DFT results

Q: What does vdW-DF2 give for SiH2(NHtBu)2 adsorbed on Ru(0001), with a quarter layer of O in hcp hollows (2×2) (coverage 0.57 per nm², intact) (remark: at best metastable, as a reacted form is lower in r2SCAN+rVV10)?
A: The shortest bond from adsorbate H to surface Ru is 1.86 Å.